{"formula": "hydrogen-covered silicon (001)-2×1 surface containing nonrebonded SB steps", "case": "reaction SiH4(g) + H* → SiH3* + H2(g) (exchange with a surface group; the molecule's Si atom gives one of its own H atoms to the leaving group, and takes the surface's) at a surface Si atom at a step's edge, cell cross-section 4.73 nm² parallel to the surface", "xc": "RPBE//r2SCAN+rVV10", "remark": "not checked against measurements; a lower path may exist", "activation energy from the adsorbed state [eV]": 2.24, "transition-state energy relative to the separated reactants [eV]": 2.38, "E_b,rev referenced to the adsorbed products [eV]": 2.06, "overall energy barrier including desorption (largest rise from any state to a later one) [eV]": 2.38}
{"formula": "amorphous SiO₂ with a surface OH concentration of 4.1 per nm²", "case": "reaction (O)2Hf(NEtMe)2* + H2O → (O)2Hf(NEtMe)(OH)* + HNEtMe (co-reactant's ligand exchange; following O-H* + Hf(NEtMe)4 → O-Hf(NEtMe)3* + HNEtMe and then O-H* + O-Hf(NEtMe)3* → (O)2Hf(NEtMe)2* + HNEtMe; the grafted Hf is bonded to two O of the surface), cell cross-section 1.45 nm² parallel to the surface", "xc": "r2SCAN+rVV10", "remark": "this method missed its lab check on barriers; one patch of a glass that a learned potential made; the reference surface relaxed to a lower form", "activation energy from the adsorbed state [eV]": 0.22, "transition-state energy relative to the separated reactants [eV]": -0.69, "E_b,rev referenced to the adsorbed products [eV]": 0.77, "overall energy barrier including desorption (largest rise from any state to a later one) [eV]": 1.17}